r2SCAN + T-matrix and Boltzmann transport predicts that a P substitutional on O in monoclinic HfO$_{2}$ (P displaced from the 3-coordinated O site on relaxation, net charge -1, orientation average, excluding phonon scattering by free carriers) (remark: this method missed its lab check on dopants that give free carriers; the defect's scattering is probably a little low; the host's anharmonic force constants fit less well than usual) has a critical defect concentration for a 10% drop in κ$_{L}$ at 300 K of 3.3e+19 cm^-3 and a critical defect concentration for a 50% drop in κ$_{L}$ at 300 K of 5.2e+20 cm^-3.